- Li31Mg8Mn7N28 (P1): r2SCANh E_f -0.63 eV atom⁻¹
- Zn3GaN3 (P-6m2): r²SCAN E_f -0.17 eV atom⁻¹
- PdNb2Sc (#129): r²SCAN E_f -0.43 eV atom⁻¹
- CaCu5-type lanthanum pentanickel (#191): r²SCAN E_f -0.23 eV atom⁻¹ [lab value: formation enthalpy -158.9 kJ/mol (298 K)]
- In3ScSe6 (#160): r2SCAN+rVV10 E_f -0.99 eV atom⁻¹
- AuMoTaTi (#129): r²SCAN E_f -0.25 eV atom⁻¹
- Sb2O3 (Fd-3m): r²SCAN E_f -1.41 eV atom⁻¹ [lab value: formation enthalpy -344.3 kcal/mol for Sb4O6 (senarmontite, 298 K)]
- WCr2Be4B4 (I4/mmm): r²SCAN E_f -0.20 eV atom⁻¹
- Ti4Fe3Cu (Im-3m): r²SCAN E_f -0.17 eV atom⁻¹
- potassium neodymium tetraphosphate (KNdP4O12) (#4): r2SCAN0 E_f -2.73 eV atom⁻¹
- TiSc6Sr7O18 (#148): r²SCAN E_f -3.44 eV atom⁻¹
- VLaS4 (#14): r2SCAN+rVV10 E_f -1.51 eV atom⁻¹
- zinc tin antimonide (ZnSnSb2) (#112): r2SCAN+rVV10 E_f -0.08 eV atom⁻¹
- SrK2Si4 (#46): r²SCAN E_f -0.18 eV atom⁻¹
- ilmenite sodium niobium oxide: r²SCAN E_f -2.74 eV atom⁻¹ [lab value: NaNbO3 (Pbcm): formation enthalpy -1315.9 kJ/mol (298 K)]
- Na5RuO4 (C2/m): r²SCAN E_f -1.42 eV atom⁻¹
- Mn2CoZnMgLiO8 (#78): r2SCAN+U E_f -2.00 eV atom⁻¹
- Y2MnBBi (#64): r2SCAN+rVV10 E_f -0.55 eV atom⁻¹
- SnBiLaO6 (#33): r2SCAN+rVV10 E_f -2.13 eV atom⁻¹
- Mo3InF12 (#166): r²SCAN E_f -2.63 eV atom⁻¹
- AgMg3Sb3 (#8): r2SCAN+rVV10 E_f -0.33 eV atom⁻¹
- Sn2VO5 (C2/c): r2SCAN+U+rVV10 E_f -2.08 eV atom⁻¹
- Ni2PdSnO5 (P21): r2SCAN+U+rVV10 E_f -1.16 eV atom⁻¹
- SnCuV2 (#140): r²SCAN E_f 0.00 eV atom⁻¹
- BeCdO2 (#61): r²SCAN E_f -1.97 eV atom⁻¹
- Mg9Sb4As2 (#12): HSE06+D3 E_f -0.52 eV atom⁻¹
- NiBaC2 (#123): r²SCAN E_f -0.11 eV atom⁻¹
- hafnium(IV) carbonate (Hf(CO3)2) (#194): r2SCAN+rVV10 E_f -2.06 eV atom⁻¹
- PdY2O4 (#61), spin-restricted: r²SCAN E_f -2.92 eV atom⁻¹
- CuPtLi2 (#216): r²SCAN E_f -0.38 eV atom⁻¹
- Bi2Sb3P3 (#1): r2SCAN+rVV10 E_f 0.01 eV atom⁻¹
- bismuth(I) chloride (BiCl) (#164): r2SCAN+rVV10 E_f -0.56 eV atom⁻¹ [lab value: BiCl (phase not stated): formation enthalpy -31.2 kcal/mol (single crystal, 298 K)]